DFT results

r2SCAN+rVV10 run on unsupported 6-cation-layer (001) slab cleaved from ferroelectric o-ZrO2 (Pca21), Ps ∥ c, 1×2, 2 OH⁻ added on the face the polarization points toward and 2 H⁺ on the opposite face, 1 La for Zr with 1 F for O per 53 Å² cell, dopants in the first cation layer at the face the polarization points toward (remark: not checked against measurements; sensitive to the arrangement of H) finished: E_vac offset change vs. undoped film (P+ face minus P− face) = 0.13 eV